Mg₂GaBiN₄ (Pmc2₁, #26) | PET-OMAD-S+D3(BJ) (machine-learned potential) | bulk modulus B 128 GPa
NbPtGe (P6̄m2, #187), (112̄0) surface plane, d_slab = 12.9 Å | DFT-LDA | work function φ 4.98 eV
Sr₅MgIn₄, thin film exposing the (110) face, approximately 9 Å thick, with Hg on the outermost In sites | HSE06 hybrid DFT | work function φ 2.79 eV
RuIrCuAl (P4mm, #99), (110) surface plane, d_slab = 10.1 Å | GGA-PBEsol | surface energy γ 2.30 J/m²